| Formula | Symmetry | System | Method | Result | measured |
|---|---|---|---|---|---|
| TaRhNiZn | I-4m2, tetragonal | Ti$_{\mathrm{Ta}}$ center, 1 in 8 | r2SCAN | a-axis length 3.877 Å; unit cell dimension c 7.241 Å; average distance from the impurity site to the 12 nearest atoms 2.673 Å; relative change in volume per atom -0.487 % | - |
| HfTiMoPd | P4mm, tetragonal | - | PET-OMAD-S (machine-learned potential) | C$_{44}$ 48.60 GPa; Poisson's ratio (Hill) 0.355; longitudinal sound velocity v$_l$ (polycrystalline) 4.523 km/s; transverse acoustic velocity v$_T$ in polycrystalline form 2.146 km/s; elastic Debye temperature θ$_D$ 282.2 K | - |
| Sc$_6$AlSn | P4/mmm, tetragonal | Cd$_{\mathrm{Sn}}$ center, 1 in 4 | HSE12s | near-Fermi-level density of states (DOS, window half-width ≈ 0.4 eV) 1.195 states/eV per atom | - |
| Ni$_8$Al | I4/mmm, tetragonal | (001) surface plane, 3.5 Å film | LDA | near-Fermi-level density of states (DOS, window half-width ≈ 0.2 eV) 1.826 states/eV per atom; spin polarization around the Fermi energy -65.64 %; largest atomic spin magnetic moment 0.500 μB | - |
| Ta4WMo3 | Pmmm | neutral Mo vacancy (site 1 of 2), 32-atom cell, from the pure elements | PET-MAD-S 1.6 (machine-learned potential) | formation energy E$_f$ 2.8 eV | - |
| InAl3P3As | C2 | - | HSE06 | calculated maximum bandgap in the neighbourhood of the Fermi energy 1.573 eV; calculated gap between the highest occupied and lowest unoccupied levels 1.573 eV | - |
| CaZnGa$_3$ | I4mm, tetragonal | (100) surface plane, 6.2 Å film | r2SCAN | mean nearest-neighbour (NN) spacing 2.673 Å; extent of the slab's atomic coordinates along the surface normal 4.716 Å; minimum interatomic distance 2.514 Å | - |
| Hf$_2$TaSnS$_8$ | P3m1, trigonal | neutral v$_{\mathrm{S}}$ center (site 7 of 8), 48-atom cell | HSE06+D3(BJ) | near-Fermi-level density of states (DOS, window half-width ≈ 0.4 eV) 0.205 states/eV per atom | - |
| Li2TiO3 | C2/c | - | SevenNet-l3i5 (machine-learned potential) | E$_{form}$ -2.6 eV per atom | Li2TiO3 (A): formation enthalpy -1670.7 kJ/mol (298 K) |
| VRh | Cmmm | (100) surface, 17.3 Å film | rev-vdW-DF2 | workfunction 4.8 eV | - |
| MgBeZn$_2$Te$_4$ | P3m1, trigonal | - | LDA | calculated maximum bandgap in the neighbourhood of the Fermi energy 1.501 eV; calculated gap between the highest occupied and lowest unoccupied levels 1.501 eV | - |
| ordered Cd$_{0.8}$Zn$_{0.2}$S$_{0.8}$Se$_{0.2}$ | R3m, rhombohedral | (11-20) surface plane, 8.2 Å film | r2SCAN+D4 | E$_{vac}$ − E$_{CBM}$ 4.1 eV | - |
| NpSe$_3$ | P2$_1$/m, monoclinic | isolated sheet, 1 layer | HSE06+D3(BJ) | largest atomic spin magnetic moment 3.092 μB | - |
| Ca$_2$Pt$_3$AgGe$_4$ | P-4m2, tetragonal | neutral Pt$_{\mathrm{Ge}}$ center (site 1 of 3), 30-atom cell | r2SCAN | mean outward relaxation of the nearest neighbours around the defect 0.134 Å; maximum displacement of a host atom from its unrelaxed position 0.141 Å | - |
| Ni$_3$GaTe$_2$ | P6$_3$/mmc, hexagonal | - | rVV10 | near-Fermi-level density of states (DOS, window half-width ≈ 0.4 eV) 0.677 states/eV per atom; G$_H$ 25.68 GPa; VRH-averaged elastic modulus E 66.60 GPa; C$_{11}$ 138.4 GPa; C$_{12}$ 70.18 GPa; C$_{13}$ 19.81 GPa | - |
| RaGa$_2$SiSe$_6$ | P1, triclinic | neutral Cu$_{\mathrm{i}}$ center, 30-atom cell | HSE06 | calculated maximum bandgap in the neighbourhood of the Fermi energy 2.234 eV; calculated gap between the highest occupied and lowest unoccupied levels 0.000 eV | - |